compound	system	theory	remark	eQV_zz/h at the ⁷⁵As nucleus [MHz]	nuclear quadrupole coupling asymmetry η	spin density integrated over the atom's Voronoi cell [electrons]	l = 0 projected spin population in the atom's PAW sphere [electrons]	net p-electron spin within the atom's projector augmented-wave sphere [electrons]	d contribution to the site's PAW-sphere spin magnetisation [electrons]
gallium arsenide (GaAs)	Sn_Ga–V_Ga, charge -1, spin 1/2, about C1 symmetry, nucleus: As with 3 Ga at 2.42 to 2.45 Å, 3.66 Å from the atom with the most spin	HSE06	probably depends on the cell's size; sensitive to the k-mesh	-50.5	0.16	0.044	0.004	0.022	0.001